Calculated properties

formula, space group, system, theory, result
Au2Ga2Sn, "I4/mmm, #139", -, "r²SCAN, for the best-conducting or the mean polarisation", lowest plasmon resonance energy (max-conductivity or avg. polarization) 12.28 eV
Y2Tl2N, "P-3m1, #164", -, r²SCAN+rVV10, ρ_calc 9.17 g/cm3; formation energy with respect to competing phases 109 meV per atom; E_coh 4.59 eV/atom; density of states at the Fermi energy 0.36 per eV per atom
BaCuTeF, "P4/nmm, #129", -, r²SCAN, ρ_calc 6.27 g/cm3; formation energy with respect to competing phases -10 meV per atom; E_coh 4.41 eV/atom
CsCl-type PdBe, -, -, r²SCAN+rVV10, spectral bandwidth of optical hyperbolicity 0.00 eV; CIELAB chroma C*ab 9; L* value 78; red–green coordinate a* 4; CIE 1976 colour parameter b* 8; minimum ħω_p over polarizations 7.31 eV
LiPb3, "Pm-3m, #221", -, GGA-PBEsol, logarithmic average phonon frequency ω_log 6.2 meV; London penetration depth λL in the clean limit 37 nm; intrinsic coherence length ξ0 136 nm; relative spread of the superconducting gap Δk across the Fermi surface 27 %; twice the first moment of the Eliashberg function α²F(ω) 80 meV²
HB4O5F3, "Pc, #7", -, the Bethe-Salpeter equation (on r²SCAN's bands), "total oscillator strength f_tot of the first bright exciton 0.65 per nm³; singlet–triplet energy gap ΔEST 387.4 meV; f_osc (first bright exciton, optimal polarization) 1.9 per nm³; BSE binding energy of the lowest singlet exciton 1.838 eV; energy of the first bright exciton relative to the lowest singlet exciton 62 meV; E(first non-dark singlet) − E(S1) 0.000 meV"
LiGeClF2, "P2_1/m, #11", -, perturbation theory for the dielectric response (r²SCAN), clamped-ion dielectric constant ε∞ for polaron modeling 2.89
CaAl2Si2O8, "P-3c1, #165", -, PBE0, net magnetization 0.00 μB/atom
CsNbS2, "P6_3/mmc, #194", -, r²SCAN+rVV10, formation enthalpy -1.33 eV/atom
La2TiO3S2, "Cm, #8", -, "an independent-particle absorption spectrum (r²SCAN, shifted to G0W0's gap)", variation of the optical absorption onset with polarisation 0.23 eV; computed blueshift of the optical absorption onset from the electronic band gap 0.15 eV
Cs3Na2SnAs3, "P-62m, #189", -, HSE06, computed band gap 1.32 eV
CsF3, "Pa-3, #205", -, "r²SCAN with independent particles and HSE06's gap, at long wavelengths", IPA birefringence Δn(0) in the static limit 0.000; zero-frequency IPA refractive index n(0) 1.61
Na3Cu3P2, "R-3m, #166", -, HSE06, computed band gap 1.00 eV
Na2ThP2, P-3m1, -, r²SCAN+rVV10, computed band gap 1.70 eV
Ba2AsCl, P63/mmc, -, r²SCAN+rVV10, net magnetization 0.00 μB/atom
ScHfN2, "R-3m, #166", -, linear response in PBEsol, electron-phonon coupling constant 0.41
ScBeC, "P6_3/mmc, #194", -, r²SCAN, V/N 10.2 Å³ per atom
Ag2PbBr4, "I4/mmm, #139", compare: mixture, PBEsol against the same mixture, E(compound) − E(competing-phase mixture) in PBEsol 44 meV per atom
KNa3InBr5, "I4mm, #107", -, r²SCAN+rVV10, net magnetization 0.00 μB/atom
NaCl-type HoP, -, -, "PBEsol, Reuss's bound at 300 K", Reuss-averaged bulk modulus at 300 K (PBEsol) 92 GPa
CsCo2P2, "I4/mmm, #139", -, r²SCAN, V/N 19.8 Å³ per atom
MgTeCl6, R3, -, r²SCAN+rVV10 with independent particles and G0W0's gap, independent-particle electronic dielectric constant 3.94; Vd 21.2; variation of the optical absorption onset with polarisation 0.00 eV; theoretical maximum solar cell efficiency for a film 500 nm thick 0.0 %; abs. coeff. (230 nm) 114.51 per μm
Zn2NCl, I-42d, -, TASK, computed difference between the minimum direct gap and the fundamental gap with the TASK functional 0.00 eV
YTe5, P4/nmm, "wavelength: 633, thickness: 10", GGA-PBE, minimum ħω_p over polarizations 0.17 eV; reflectance R at λ = 633 nm 70 %; Q_LSP (−ε′/ε″) at 633 nm 1.75; L* value 83; red–green coordinate a* 3; CIE 1976 colour parameter b* 10